{"formula": "hydroxylated monoclinic ZrO₂ (1̄11) surface with a bridging OH density of 4.5 nm⁻²", "case": "reaction C2H3O2* + H2O → AcOH + OH* at a full inhibitor layer of acetic acid (bound by AcOH + OH* → C2H3O2* + H2O; 4.5 per nm²), 1.33 nm² surface unit cell", "xc": "r2SCAN+rVV10", "newly formed O-Zr bond length in the product [Å]": 2.03}
{"formula": "(100) face of β-ZrF₄", "case": "ligand transfer F* + Hacac → acac* + HF, which hands acac to a top Zr atom (originally bonded to 6 F), surface unit cell of 1.54 nm²", "xc": "r2SCAN+rVV10", "d(O–Zr) of the new bond in the product [Å]": 2.12}